formula & symmetry & case & theory & result \\
\hline
monoclinic BaGeSiS4 & P21/m & at 600 K & r2SCAN+rVV10 & lattice thermal conductivity along the a axis 0.89 W/m·K; LTC along the b-axis 1.4 W/m·K; κ_L along c 0.72 W/m·K \\
rhombohedral In2AlVO6 & R3 & at 300 K & r2SCAN+U & κ_lat 8.7 W/m·K; lattice thermal conductivity without isotope scattering 8.7 W/m·K; lattice thermal conductivity including grain-boundary scattering (100 nm grains) 5.2 W/m·K; lattice thermal diffusivity α_L 3.0 mm²/s; isochoric heat capacity per unit volume 2.90 MJ/(m³ K); heat-capacity-weighted anharmonic phonon linewidth as a percentage of frequency 1.9 \\